PBEsol gives the (010) surface of gadolinium iron carbide GdFeC2 (Amm2) (13.5 Å thick layer) (remark: doubtful) a work function of 4.14 eV. HSE06 gives a (010) film of intermetallic MnIr5 (t ≈ 11 Å, outermost Ir atoms replaced with Pt) a work function of 5.31 eV. HSE06 predicts that the In_Pd defect in intermetallic TaPd (P4/nmm) (site fraction 1/16) has a density of states within about 0.4 eV of the Fermi level of 0.453 states/eV per atom. LDA predicts that the (001) surface of Pb2SO4F2 (C2/c) (4.1 Å thick layer) has an ionization potential of 6.27 eV. r2SCAN predicts that the (11-20) surface of delta-Pd2Al3 (8.4 Å thick layer) has a work function of 4.77 eV. HSE06 gives the (10-10) surface of intermetallic HfPdIn (P-62m) (6.6 Å thick layer) a density of states within about 0.2 eV of the Fermi level of 0.635 states/eV per atom. SevenNet-l3i5 (machine-learned potential) gives MgNi4Ga3 (R-3m) a lowest optical phonon at the zone centre (negative if imaginary) of 64.52 cm⁻¹. HSE06 gives the Zr_Nb defect in intermetallic NbPt (P4/mmm) (site fraction 1/16) a substitution energy of -0.33 eV. SOGGA predicts that Ni6CuAgSnPb11 (Pm) (remark: doubtful: it includes the strain energy of another functional's geometry) has a formation energy of 0.10 eV per atom. SG4 predicts that the hafnium zirconium niobium sulfide Hf2Zr2NbS10 (P-3m1) has a density of states within about 0.4 eV of the Fermi level of 0.214 states/eV per atom. AM05 predicts that the Cd_Al defect in intermetallic CrFeCo4Al2 (R-3m) (x_Cd = 25%) has a density of states within about 0.4 eV of the Fermi level of 0.824 states/eV per atom, a spin polarisation near the Fermi level of 44.82 %, a net spin moment of the cell of 15.15 μB and a largest spin moment on one atom of 2.656 μB. r2SCAN predicts that the (10-10) surface of intermetallic MgHfSn2 (R-3m) (8.6 Å thick layer) has a surface energy of 0.87 J/m². HISS+SOC gives a sheet of Hf2PtSe3Te3 an electron affinity of 4.36 eV. PET-OMat-S (machine-learned potential) gives Y3PS2 (P-3m1) a shear modulus (Hill average) of 47.67 GPa, a Young's modulus (Hill average) of 121.1 GPa, an elastic constant C11 of 149.7 GPa, an elastic constant C12 of 47.35 GPa, an elastic constant C13 of 67.35 GPa and an elastic constant C33 of 125.7 GPa. PBEsol predicts that ordered Ge0.4Si0.6 (Cm) (remark: doubtful: it relaxed to a cell whose proportions differ from the given one's by over 8%) has a calculated widest gap near the Fermi level of 0.408 eV and a calculated gap between filled and empty levels of 0.408 eV. HISS+SOC gives the (100) surface of beryllium cadmium telluride Be4CdTe5 (I-4m2) (6.1 Å thick layer) an electron affinity of 3.93 eV.